We ran PBEsol on ZnHg₃Te₄ in Amm2, orthorhombic (remark: without LO-TO splitting) and found that its highest optical phonon frequency at Γ is 163 cm^-1.
When SrTl2Sb2 in R-3m is calculated with PET-OMat-S (machine-learned potential), the min. optical phonon freq. at Γ (imag. as negative) is 41.42 cm^-1.
We ran vdW-DF2 on La3AuIn2 in P4/mmm and found that its average volume per atom is 32.4 Å³ per atom.
We ran r²SCAN on Cd₃MgO₄ in P-43m, cubic (remark: without LO-TO splitting) and found that its highest optical phonon frequency at Γ is 504 cm^-1.
We ran WC on In2SbTe in P4/mmm (remark: without LO-TO splitting) and found that its highest optical phonon frequency at Γ is 139 cm^-1.
When Al₂CuZnLi₄ in Cmmm, orthorhombic is calculated with N12, the ΔH_f is -0.08 eV per atom.
We ran LDA on Ba3MgTe4 in Pm-3m (remark: doubtful: the cell and its end members may not have kept one structure) and found that its BaTe–MgTe mixing energy (Fm-3m endmembers as reference) is 153.2 meV atom⁻¹.
When RuNbTaN₃ in Amm2, orthorhombic is calculated with HSE06, the D(E) averaged from about 0.2 eV below to about 0.2 eV above E_F is 0.267 states/eV per atom.
We ran r²SCAN on PbCu2O2 in I41/amd (remark: doubtful) and found that its harmonic mean of the directional hole effective masses is 0.996 mₑ.
When LuO₂ in P-1, triclinic is calculated with PBEsol, the min. optical phonon freq. at Γ (imag. as negative) is 57.08 cm^-1.
We ran r²SCAN on BaHOCl in P6₃mc, hexagonal and found that its ΔH_f is -2.34 eV per atom. In experiments on BaCl2Ba(OH)2 (phase not stated), the formation enthalpy is -1824.4 kJ/mol (298 K).
When Au₃SF₂ in Immm, orthorhombic (uniaxial [100] strain of +2.4%) is calculated with rVV10 (remark: without LO-TO splitting), the highest optical phonon frequency at Γ is 302 cm^-1.
We ran r²SCAN on NiTiSi₄ in P4/mmm, tetragonal and found that its computed E_g is 0.00 eV.
We ran r²SCAN on Al₂CdO₄ in P-42m, tetragonal and found that its average volume per atom is 13.1 Å³ per atom.
We ran BLYP on Sr2H3Br in P-3m1 and found that its ε(0) is 14.6.
We ran LDA+U on AlZnBSe₄ in I-4, tetragonal and found that its average volume per atom is 20.7 Å³ per atom.